First-principles data

[r2SCAN+rVV10] Na2HPO3·5H2O (Pmn21): STH level depth = 4.00 eV, hole self-trapping energy = 1.354 eV
[r2SCAN] Mg4OF6 (#137): STH level depth = 3.75 eV, hole self-trapping energy = 1.823 eV
[r2SCAN] YSc3O6 (P21/m): STH level depth = 1.44 eV, hole self-trapping energy = 0.321 eV
[r2SCAN+rVV10] caesium hexachlorogermanate (#225): STH level depth = 2.12 eV, hole self-trapping energy = 0.66 eV